- Ti4SnP6O24 (No. 148): r2SCAN meta-GGA formation energy from the elements -2.69 eV per atom
- YCu4P2 (P42/mnm): r2SCAN meta-GGA bulk modulus 132 GPa
- Th6Si2PTe3 (C2/m): r2SCAN+rVV10 mean Th Bader volume 24.9 Å^3, mean Si Bader volume 29.4 Å^3, mean P Bader volume 27.6 Å^3, mean Te Bader volume 37.8 Å^3
- C20H13F3N2O2 (P-1): r2SCAN+rVV10 energy above the convex hull 363 meV per atom, cohesive energy 5.24 eV per atom, D_calc 1.55 g cm⁻³